Simulation summary

When the reaction OctPO3H2 → C8H18O3P* + H* (by O-H scission; OctPO3H2 = octylphosphonic acid) on amorphous Al2O3 surface bearing 7.2 OH groups per nm² (A = 2.22 nm², P = 10 Pa) is calculated with transition-state theory on optB88-vdW//r2SCAN+rVV10 (remark: r2SCAN+rVV10 missed its lab check on sticking probabilities; includes a surface proton's move; one patch of a glass that a learned potential made; other bonds change too; the slab has a lower form), the Arrhenius activation energy for reaction from the adsorbed state (250 °C) is 0.67 eV, the decadic logarithm of the rate coefficient in s⁻¹ for reaction out of the adsorbed state at 250 °C is 6.5 and the log10 of the site-normalised forward rate (s⁻¹) at 250 °C, reverse step neglected is 4.2. When the reaction C6H6 → C6H5* + H* (by C-H scission) on clean (111) facet of Cu (A = 0.88 nm², P = 10 Pa) is calculated with transition-state theory on rev-vdW-DF2//r2SCAN+rVV10 (remark: this method missed its lab check on sticking probabilities), the Arrhenius activation energy for reaction from the adsorbed state (250 °C) is 1.49 eV, the decadic logarithm of the rate coefficient in s⁻¹ for reaction out of the adsorbed state at 250 °C is -1.7, the log10(k_rev/s⁻¹) at 250 °C is 7.2 and the log10 γ (γ = reaction probability per collision) at 250 °C is -12.3.